AlN(0001), with three F for every four top Al atoms, F atom (bonded to W, and to Al of the surface; one of 2 alike) of intact adsorbed WF6, coverage 1.00 per nm² / r²SCAN on r²SCAN+rVV10 geometries (remark: the slab has an unscreened polarization field; a bond of the surface opens) / net Bader charge of the fluorine atom in the ground state: -0.78 e / Bader charge on F in the core-hole state, including the charge of the hole: -0.04 e / gain in QTAIM electron population of the adsorbate due to the core hole (exaggerates the charge transfer): 0.13 / range (max − min) of F 1s shifts over like atoms in the initial-state approximation: 0.09 eV
F-terminated amorphous HfO2 (6.7 F nm⁻²), surface F atom (bonded to Hf; accepting an H bond from O; 1.7 Å below the adsorbate-free surface's top heavy atom) beside intact adsorbed H2O2, adsorbate coverage of 0.84 per nm² / r²SCAN on r²SCAN+rVV10 geometries (remark: one small patch, and a learned potential made the glass; the surface is metastable, as it has a lower form; a bond of the surface opens) / net Bader charge of the fluorine atom in the ground state: -0.76 e / Bader charge on F in the core-hole state, including the charge of the hole: 0.01 e